MgAg₂GeSe₄ in No. 111 / HSE06 with spin-orbit coupling / calculated band gap: 0.74 eV
ReSb₅O₂₈S₄ in No. 146 / HSE / calculated band gap: 2.90 eV
GaSc₇N₇ in No. 63 / r²SCAN / calculated band gap: 0.00 eV
BaSi6ON8 in Imm2 / HSE / calculated band gap: 5.62 eV
Cu₇Se₄ in No. 62 / r²SCAN / calculated band gap: 0.00 eV
In3P3Se4S8 in C2 / HSE06+D3 / calculated band gap: 2.94 eV
AlSiTe₃ in No. 148 / HSE06+D3 / calculated band gap: 1.69 eV
PbSbTeSeI in No. 150 / HSE / calculated band gap: 1.00 eV